Calculated properties

gas-phase reaction Si(SiMe3)(NMe2)3 → Si(NMe2)3 + SiMe3
functional: ωB97M-V//PBE0-D3(BJ)
bond strength as the dissociation enthalpy at T = 298 K: 338.8 kJ mol⁻¹
Gibbs free energy change of the reaction at 298 K and 1 bar: 279 kJ mol⁻¹
Gibbs free energy change of the reaction at 500 K and 1 bar: 238 kJ mol⁻¹
Gibbs free energy change of the reaction at 700 K and 1 bar: 197 kJ mol⁻¹

the gas-phase reaction InH3(AsH3) → InH3 + AsH3
functional: CCSD(T)//PBE0-D3(BJ)
bond strength as the dissociation enthalpy at T = 298 K: 31.4 kJ mol⁻¹

gas-phase reaction ZrCl2(NH2)2 → ZrCl(NH2)2 + Cl
functional: CCSD(T)//PBE0-D3(BJ)
remark: not checked against measurements
bond strength as the dissociation enthalpy at T = 298 K: 488.6 kJ mol⁻¹

gas-phase reaction Rh(thd)3 → Rh(thd)2 + thd, thd: 2,2,6,6-tetramethyl-3,5-heptanedionato
functional: r2SCAN-D4//PBE0-D3(BJ)
remark: not checked against measurements
bond strength as the dissociation enthalpy at T = 298 K: 326.5 kJ mol⁻¹

gas-phase reaction CrF3 → CrF2 + F
functional: PBE0-D3(BJ)
bond strength as the dissociation enthalpy at T = 298 K: 442.4 kJ mol⁻¹
entropy of reaction at 298 K and 1 bar: 137 J/(mol K)

gas-phase reaction SnEt3 → SnEt2 + Et
functional: ωB97M-V//PBE0-D3(BJ)
bond strength as the dissociation enthalpy at T = 298 K: 153.5 kJ mol⁻¹
Gibbs free energy change of the reaction at 298 K and 1 bar: 100 kJ mol⁻¹
Gibbs free energy change of the reaction at 500 K and 1 bar: 62 kJ mol⁻¹
Gibbs free energy change of the reaction at 700 K and 1 bar: 24 kJ mol⁻¹

the gas-phase reaction GeMe3(SiMe3) → GeMe3 + SiMe3
functional: ωB97M-V//PBE0-D3(BJ)
bond strength as the dissociation enthalpy at T = 298 K: 315.8 kJ mol⁻¹
Gibbs free energy change of the reaction at 298 K and 1 bar: 262 kJ mol⁻¹
Gibbs free energy change of the reaction at 500 K and 1 bar: 223 kJ mol⁻¹
Gibbs free energy change of the reaction at 700 K and 1 bar: 186 kJ mol⁻¹

gas-phase reaction SnCl2(NH2Me) → SnCl2 + MeNH2
functional: PBE0-D3(BJ)
remark: not checked against measurements
bond strength as the dissociation enthalpy at T = 298 K: 104.9 kJ mol⁻¹
entropy of reaction at 298 K and 1 bar: 150 J/(mol K)

gas-phase reaction SnH3 → SnH2 + H
functional: ωB97M(2)//PBE0-D3(BJ)
bond strength as the dissociation enthalpy at T = 298 K: 204.7 kJ mol⁻¹

the gas-phase reaction W(CO)5 → W(CO)4 + CO
functional: PBE0-D3(BJ)
remark: this method missed its lab check
bond strength as the dissociation enthalpy at T = 298 K: 195.9 kJ mol⁻¹
entropy of reaction at 298 K and 1 bar: 157 J/(mol K)

the gas-phase reaction Y(guan)3 → Y(guan)2 + guan, guan: N,N'-diisopropyl-2-dimethylamidoguanidinato
functional: r2SCAN-D4//PBE0-D3(BJ)
remark: not checked against measurements; the functionals disagree widely
bond strength as the dissociation enthalpy at T = 298 K: 462.8 kJ mol⁻¹

gas-phase reaction SiH3(OtBu) → SiH2(OtBu) + H
functional: CCSD(T)//PBE0-D3(BJ)
bond strength as the dissociation enthalpy at T = 298 K: 386.9 kJ mol⁻¹

gas-phase reaction Cu(hfac)(py) → Cu(hfac) + pyridine, hfac: hexafluoroacetylacetonato, py: pyridine
functional: CCSD(T)//PBE0-D3(BJ)
bond strength as the dissociation enthalpy at T = 298 K: 161.6 kJ mol⁻¹

gas-phase reaction COF2 → CF2 + O
functional: r2SCAN-D4//PBE0-D3(BJ)
remark: not checked against measurements
bond strength as the dissociation enthalpy at T = 298 K: 680.1 kJ mol⁻¹

gas-phase reaction Te(NH2)2 → Te(NH2) + NH2
functional: ωB97M(2)//PBE0-D3(BJ)
remark: not checked against measurements
bond strength as the dissociation enthalpy at T = 298 K: 237.5 kJ mol⁻¹

gas-phase reaction AlMe2Cl(NHMe2) → AlMe2Cl + HNMe2
functional: CCSD(T)//PBE0-D3(BJ)
bond strength as the dissociation enthalpy at T = 298 K: 137.6 kJ mol⁻¹

gas-phase reaction Ga(mmp)3 → Ga(mmp)2 + mmp, mmp: 1-methoxy-2-methyl-2-propoxo
functional: r2SCAN-D4//PBE0-D3(BJ)
remark: not checked against measurements
bond strength as the dissociation enthalpy at T = 298 K: 366.9 kJ mol⁻¹

gas-phase reaction PMe2(NiPr2) → PMe2 + NiPr2
functional: PBE0-D3(BJ)
remark: not checked against measurements
bond strength as the dissociation enthalpy at T = 298 K: 272.2 kJ mol⁻¹
entropy of reaction at 298 K and 1 bar: 204 J/(mol K)

gas-phase reaction GeCl2 → GeCl + Cl
functional: PBE0-D3(BJ)
bond strength as the dissociation enthalpy at T = 298 K: 396.4 kJ mol⁻¹
entropy of reaction at 298 K and 1 bar: 115 J/(mol K)

gas-phase reaction Hf(OMe)4(PMe3) → Hf(OMe)4 + PMe3
functional: CCSD(T)//PBE0-D3(BJ)
remark: not checked against measurements
bond strength as the dissociation enthalpy at T = 298 K: 45.1 kJ mol⁻¹

the gas-phase reaction SiF3Cl → SiF2Cl + F
functional: r2SCAN-D4//PBE0-D3(BJ)
bond strength as the dissociation enthalpy at T = 298 K: 652.5 kJ mol⁻¹

gas-phase reaction GaEt → Ga + Et
functional: ωB97M(2)//PBE0-D3(BJ)
remark: not checked against measurements
bond strength as the dissociation enthalpy at T = 298 K: 239.2 kJ mol⁻¹

the gas-phase reaction HfCl4(C2H4) → HfCl4 + C2H4
functional: PBE0-D3(BJ)
remark: not checked against measurements
bond strength as the dissociation enthalpy at T = 298 K: 18.6 kJ mol⁻¹
entropy of reaction at 298 K and 1 bar: 125 J/(mol K)

the gas-phase reaction RhI2 → RhI + I
functional: PBE0-D3(BJ)
remark: not checked against measurements; a ground state's spin is unsure; spin-orbit coupling is treated only roughly
bond strength as the dissociation enthalpy at T = 298 K: 198.4 kJ mol⁻¹
entropy of reaction at 298 K and 1 bar: 120 J/(mol K)

gas-phase reaction GeBr2 → GeBr + Br
functional: r2SCAN-D4//PBE0-D3(BJ)
bond strength as the dissociation enthalpy at T = 298 K: 339.1 kJ mol⁻¹

gas-phase reaction ZrI(OMe)3 → ZrI(OMe)2 + OMe
functional: r2SCAN-D4//PBE0-D3(BJ)
remark: not checked against measurements
bond strength as the dissociation enthalpy at T = 298 K: 451.9 kJ mol⁻¹

gas-phase reaction Ge(NMe2)(OH)3 → Ge(NMe2)(OH)2 + OH
functional: CCSD(T)//PBE0-D3(BJ)
remark: not checked against measurements
bond strength as the dissociation enthalpy at T = 298 K: 440.3 kJ mol⁻¹

gas-phase reaction SnMe3(SiMe3) → SnMe3 + SiMe3
functional: PBE0-D3(BJ)
bond strength as the dissociation enthalpy at T = 298 K: 275.3 kJ mol⁻¹
entropy of reaction at 298 K and 1 bar: 170 J/(mol K)

gas-phase reaction PtMe2(cod) → PtMe(cod) + Me, cod: 1,5-cyclooctadiene
functional: PBE0-D3(BJ)
remark: not checked against measurements
bond strength as the dissociation enthalpy at T = 298 K: 292.3 kJ mol⁻¹
entropy of reaction at 298 K and 1 bar: 178 J/(mol K)

the gas-phase reaction Hf(SiMe3)4 → Hf(SiMe3)3 + SiMe3
functional: ωB97M-V//PBE0-D3(BJ)
remark: not checked against measurements
bond strength as the dissociation enthalpy at T = 298 K: 261.9 kJ mol⁻¹
Gibbs free energy change of the reaction at 298 K and 1 bar: 206 kJ mol⁻¹
Gibbs free energy change of the reaction at 500 K and 1 bar: 163 kJ mol⁻¹
Gibbs free energy change of the reaction at 700 K and 1 bar: 122 kJ mol⁻¹

gas-phase reaction SbH2(SH) → SbH2 + SH
functional: CCSD(T)//PBE0-D3(BJ)
remark: not checked against measurements
bond strength as the dissociation enthalpy at T = 298 K: 243.4 kJ mol⁻¹

gas-phase reaction ZnCl(OH) → ZnCl + OH
functional: ωB97M-V//PBE0-D3(BJ)
remark: not checked against measurements
bond strength as the dissociation enthalpy at T = 298 K: 404.0 kJ mol⁻¹
Gibbs free energy change of the reaction at 298 K and 1 bar: 362 kJ mol⁻¹
Gibbs free energy change of the reaction at 500 K and 1 bar: 333 kJ mol⁻¹
Gibbs free energy change of the reaction at 700 K and 1 bar: 305 kJ mol⁻¹